DFT results

Crystal	Symmetry	Case	experimental value	Functional	Remark	Result
ordered In0.5Al0.5P	P-4m2	biaxial ε∥ = +2%, (001) plane	-	PET-OMat-S+D3(BJ) (machine-learned potential)	-	E_strain 5.716 meV/atom; average in-plane stress (tensile positive) 2.008 GPa
Sn3CdSSe3	R3m	-	-	HSE	doubtful: it includes the strain energy of another functional's geometry	formation energy per atom -0.43 eV atom⁻¹
Cd2La3In	P4/mmm	-	-	GGA-PBEsol	-	elastic constant C44 29.65 GPa; direction-averaged Drude plasma frequency 3.568 eV; ab-plane unscreened plasma frequency 3.476 eV; free-carrier plasma energy in the c direction 3.746 eV; (ρλ)_avg over directions 15.55 10⁻¹⁶ Ω m²; resistivity–mean free path product in the basal plane 14.53 10⁻¹⁶ Ω m²
HfAuAl	P-6m2	-	-	r²SCAN	-	N(E) within ~0.2 eV of EF 0.441 states/eV per atom; average vF 5.553 10⁵ m/s; total-energy difference E − E_F-43m 8.74 meV/atom
Cd2HgZnS4	Amm2	-	-	HSE	-	electron effective mass m* 0.15 m₀
SrCuAl3	Fmm2	-	-	r2SCAN+SOC	-	calculated VBM–CBM gap 0.00 eV
TiMo2Se6	P3m1	-1% biaxial strain in the (0001) plane	-	rVV10	-	N(E) within ~0.2 eV of EF 0.187 states/eV per atom; E_strain 2.431 meV/atom; average in-plane stress (tensile positive) -1.847 GPa
ordered Bi2Se0.5Te2.5	R-3m	uniaxial [1-100] strain of +0.8%	-	rVV10	-	mean atomic volume 35.1 A^3/atom
δ-Sb2Te	-	biaxial ε∥ = +1%, (0001) plane	-	rVV10	-	mean atomic volume 33.9 A^3/atom
4H-SiC	P63mc	+2.4% uniaxial strain along [11-20], other dimensions held	-	PET-OMAD-S+D3(BJ) (machine-learned potential)	-	E_strain 8.565 meV/atom; applied uniaxial stress (σ > 0 for tension) 10.99 GPa
Cu2CdGeS2Se2	Fmm2	biaxial ε∥ = -3.6%, (001) plane	-	SCAN+rVV10	-	mean atomic volume 20.5 A^3/atom
KNa2SbO4	I-42m	-	-	HSE	-	formation energy per atom -1.64 eV atom⁻¹
AlSiCN	P3m1	-	-	AFQMC	-	energy of cohesion 6.124 eV atom⁻¹
MgNb2Ni3	P4/mmm	biaxial ε∥ = +0.8%, (001) plane	-	HSEsol	-	calculated VBM–CBM gap 0.00 eV
AuAgF6	R-3	-	-	HISS	doubtful	hole conductivity effective mass (directional harmonic mean) 1.499 m₀
HfRhNiZn	I-4m2	-	-	GGA-PBEsol	-	electrical resistivity at 300 K 11.8 μΩ-cm
ordered W0.5Mo0.5S2	P-6m2	biaxial ε∥ = +1.5%, (0001) plane	unstrained W0.5Mo0.5S2 (alloy, P63/mmc): smallest direct gap = 1.86 eV (300 K, A exciton transition energy, exciton binding not added)	GFN1-xTB (tight binding)	doubtful: it relaxed to a cell whose proportions differ from the given one's by over 8%	calculated lowest direct band-gap energy E_dir 0.960 eV
RuRhP	F-43m	-	-	r2SCAN+SOC	-	mean atomic volume 13.9 A^3/atom
Ta5Mo	Cmmm	-	-	GGA-PBEsol	-	S-wave velocity of the polycrystalline material 1.999 km s⁻¹; Debye temperature from elastic constants 259.7 K
thortveitite (Sc2Si2O7)	-	-	-	MS1	-	calculated VBM–CBM gap 4.98 eV
SrCu2Ge	R-3m	-	-	GGA-PBEsol	without LO-TO splitting	highest optical phonon frequency at Γ 229 cm⁻¹
TiMoSi2	Pmn21	-	-	LDA	doubtful: the average over energy may be far from the value at the Fermi level itself, and can even change the other way	N(E) within ~0.2 eV of EF 0.515 states/eV per atom
ZnPb3O4	Pmm2	cell parameters taken from ZnSn3O4	-	rVV10	-	calculated VBM–CBM gap 1.32 eV
RuB	P-6m2	+2% biaxial strain in the (10-10) plane	-	WC	-	N(E) within ~0.2 eV of EF 0.284 states/eV per atom; average vF 6.417 10⁵ m/s